Calculated properties

Formula & Space group & Case & Functional & Remark & Result \\
\hline
Fe(110) with an adatom & - & reaction FeCl2(py)* → FeCl2(py)(g) (py = pyridine) at the added Fe atom (originally bonded to 4 Fe), 1.44 nm² cell & RPBE//r2SCAN+rVV10 & not checked against measurements; a state may be metastable & energy required for desorption of the etch product 2.23 eV \\
zirconium disilicide (ZrSi$_{2}$) & Cmcm & unsupported Ø 0.93 nm nanowire with [001] axial orientation, made, 15 atoms per repeat, as Zr5Si10 & RPBE on rescaled r2SCAN geometries & partly reconstructed from the ideal cut & Fermi-level DOS per atom 0.233 states/(eV atom) \\
HZO (HfZrO$_{4}$) & Pc & W–vacancy complex (W$_{\mathrm{Hf}}$–V$_{\mathrm{O}}$), polar orthorhombic phase, Hf and Zr in alternate (001) planes, charge +1, spin 1/2, on the O site with 2 Hf and 2 Zr at a mean 2.19 Å, about C1 symmetry, nucleus: O with 1 W at 2.14 Å, 2 Zr at 2.16 to 2.23 Å, 1 Hf at 2.17 Å and 1 O at 2.45 Å, 2.14 Å from the atom with the most spin & DD-PBE0 on HSE06 geometries & - & ¹⁷O A$_{iso}$ 2.47 MHz; ¹⁷O anisotropic hfi parameter (A∥ − a)/2 -3.25 MHz; electric quadrupole interaction constant eQV_zz/h of O-17 -3.27 MHz; net spin within the atom's Voronoi cell 0.032 electrons \\
SiH$_{2}$Cl$_{2}$* dissociation to SiH$_{2}$Cl* + Cl* on the (111) face of Si-terminated NiSi$_{2}$ carrying 7.8 CO per nm² & - & 1.15 nm² cell & rev-vdW-DF2 & this method missed its lab check on clean surfaces' barriers; the surface itself rearranges; the layer rearranges into a lower form than its reference; an adsorbed state may be short-lived; the layer has a lower arrangement that the search missed; counts from the reactant's rearranged layer; the top may be too high, as its layer is in a higher form than the reactant's; the layer is metastable & barrier height from the adsorbed reactant to the transition state 0.77 eV \\
α-cristobalite SiO$_{2}$(101) with a single-silanol density of 4.9 nm⁻² & - & reaction O-InMe2* + H2Se → O-InMe(SeH)* + CH4 (co-reactant's ligand exchange; following O-H* + InMe3 → O-InMe2* + CH4; the grafted In is bonded to one O and one OH of the surface), 1.63 nm² cell & transition-state theory on HSE06-D3(BJ)//r2SCAN+rVV10 with a CCSD(T) cluster correction & r2SCAN+rVV10 missed its lab check on barriers & decadic logarithm of the rate of passage over the barrier (s⁻¹ per empty site) starting from gas at 1 Torr and 100 °C -5.0; decadic logarithm of the rate of passage over the barrier (s⁻¹ per empty site) starting from gas at 1 Torr and 200 °C -3.5; decadic logarithm of the rate of passage over the barrier (s⁻¹ per empty site) starting from gas at 1 Torr and 300 °C -2.6; decadic logarithm of the rate of passage over the barrier (s⁻¹ per empty site) starting from gas at 1 Torr and 400 °C -1.9; log10 of the rate constant (s⁻¹) for reaction from the adsorbed state at 100 °C -0.8; log10 of the rate constant (s⁻¹) for reaction from the adsorbed state at 200 °C 1.7 \\
cadmium selenide (CdSe) & P6$_{3}$mc & Mg_Cd at the (0001) I2 stacking fault, charge 0 & r2SCAN (VASP) & not checked against measurements; no larger than its uncertainty & change in the fault energy per 1% of sites (of the Cd sites, estimated for a dilute random solution) 0.1 mJ/m² \\
monoclinic zirconia & P2$_{1}$/c & F–Ga complex (F$_{\mathrm{O}}$–Ga$_{\mathrm{Zr}}$), charge -1, spin 1/2, on the O site with 3 Zr at a mean 2.09 Å, about C1 symmetry, nucleus: O with 1 Ga at 2.04 Å and 3 Zr at 2.13 to 2.25 Å, 2.04 Å from the atom with the most spin & hybrid DFT (HSE06) & this charge is never the stable one & ¹⁷O A$_{iso}$ -52.1 MHz; ¹⁷O anisotropic hfi parameter (A∥ − a)/2 -3.87 MHz; electric quadrupole interaction constant eQV_zz/h of O-17 -2.08 MHz; asymmetry parameter of the electric-field-gradient (EFG) tensor 0.24; net spin within the atom's Voronoi cell 0.036 electrons; PAW-sphere s spin population of the atom 0.006 electrons \\
diamond (carbon) & - & substitutional Cr, charge 0, spin 1, about Td symmetry, nucleus: C with 4 C at 1.52 to 1.55 Å, 3.92 Å from the atom with the most spin, mean of 12 alike & DD-PBE0 on HSE06 geometries & - & isotropic HFCC for ¹³C -0.43 MHz; b(¹³C) (where A∥ = a + 2b) 0.25 MHz; net spin within the atom's Voronoi cell -0.001 electrons \\